{"formula": "cobalt (Co)", "sg": "Fm-3m", "case": "in tension along [100], other stresses relaxed", "xc": "PBEsol", "separation of the neighboring cobalt atoms pulled apart most under tensile loading to 0% strain [angstrom]": 2.452, "separation of the neighboring cobalt atoms pulled apart most under tensile loading to 1% strain [angstrom]": 2.460, "separation of the neighboring cobalt atoms pulled apart most under tensile loading to 2.5% strain [angstrom]": 2.473, "separation of the neighboring cobalt atoms pulled apart most under tensile loading to 5% strain [angstrom]": 2.495, "separation of the neighboring cobalt atoms pulled apart most under tensile loading to 7.5% strain [angstrom]": 2.519, "separation of the neighboring cobalt atoms pulled apart most under tensile loading to 10% strain [angstrom]": 2.544}
{"formula": "cobalt aluminide (CoAl)", "sg": "Pm-3m", "case": "in uniaxial strain normal to (100), lateral lattice held", "xc": "r2SCAN", "remark": "run without spin, though a magnetic state lies lower at the highest stress", "separation of the neighboring cobalt atoms pulled apart most under tensile loading to 0% strain [angstrom]": 2.820, "separation of the neighboring cobalt atoms pulled apart most under tensile loading to 1.2% strain [angstrom]": 2.854, "separation of the neighboring cobalt atoms pulled apart most under tensile loading to 3% strain [angstrom]": 2.904, "separation of the neighboring cobalt atoms pulled apart most under tensile loading to 6% strain [angstrom]": 2.989, "separation of the neighboring cobalt atoms pulled apart most under tensile loading to 9% strain [angstrom]": 3.074, "separation of the neighboring cobalt atoms pulled apart most under tensile loading to 12% strain [angstrom]": 3.158}